compound; theory; remark; zero-point energy change on adsorption [eV]; net Bader charge on the adsorbate [e]; work function change on adsorption (one adsorbate per 1.2 nm²) [eV]; highest harmonic wavenumber of the adsorbate [cm-1]
BH2Cl adsorbed on the Mo (111) facet; rev-vdW-DF2; some starts fell apart, so it may be short-lived; 0.01; -0.85; 0.18; 2102